Computed values

O2 adsorbed on TiN(111), with a full layer of O in the places of the next N, and H on one O in three, coverage 1.08 per nm², intact by r2SCAN+rVV10 (remark: an idealized termination; at best metastable, as a reacted form is lower in r2SCAN+rVV10; a bond of the surface opens) -> shortest bond from adsorbate O to surface Ti 1.81 angstrom, maximum change in O–O bond length upon adsorption 0.249 angstrom